Calculated properties

According to r2SCAN, Pd6ZnAl5 [Immm, orthorhombic] has an orbital-resolved DOS at E_F for Pd 4d (eV⁻¹ per Pd atom) of 0.20, an orbital-resolved DOS at E_F for Zn 3d (eV⁻¹ per Zn atom) of 0.007 and an orbital-resolved DOS at E_F for Al 3p (eV⁻¹ per Al atom) of 0.32. According to r2SCAN+rVV10, C26H26Br2O2P2 [P-1, triclinic] has an electric field gradient (EFG) V_zz at phosphorus nuclei of 5.33 ×10²¹ V/m², an EFG asymmetry parameter η at the P site of 0.02, an electric field gradient (EFG) V_zz at oxygen nuclei of 11.6 ×10²¹ V/m², an EFG asymmetry parameter η at the O site of 0.83, an abs(C_Q) for O of 7.16 MHz and a highest nuclear quadrupole resonance frequency of oxygen of 1.95 MHz.